Calculated properties

compound, symmetry, functional, total magnetic moment per atom [μ_B/atom]
BaLa₂Se₂F₄, I4/mmm, DFT (r2SCAN), 0.0
Zn₂TeS, Cm, DFT (r2SCAN), 0.0
Zn₃CoS₄, P4̄3m, DFT (r2SCAN), 0.0
PbGeTe₂, R3m, r²SCAN+rVV10, 0.0
HgTe₄, P3₁21, r²SCAN+rVV10, 0.0
Ar₂CrF₁₀, R3̄m, r²SCAN+rVV10, 0.0
SrNb2N4, P21/c, hybrid DFT (HSE06), 0.0
SrCaAl₂Nb₂O₁₀, Pc, DFT (r2SCAN), 0.0